First-principles data

1. K₄CdAsP in R3m, #160: PET-OMAD-S (machine-learned potential) polycrystalline shear wave velocity 1.757 km/s, elastic-constant Debye temperature TD 176.5 K
2. NbV2 in Fd-3m: SevenNet-l3i5 (machine-learned potential) (remark: without LO-TO splitting) ω_max(Γ) 313 1/cm